{"formula": "the reaction Ru(EtCp)(dmpd)* → Ru(EtCp)* + dmpd* on Ru(0001) precovered with 1.3 dmpd per nm²", "case": "1.59 nm² cell, dmpd: 2,4-dimethylpentadienyl", "xc": "rev-vdW-DF2", "remark": "this method missed its lab check on clean surfaces' barriers; only an estimate, as no saddle converged; it binds differently on the clean surface; the clean surface's value is doubtful", "change in apparent activation energy relative to the clean surface, both measured from the gas phase [eV]": 0.64}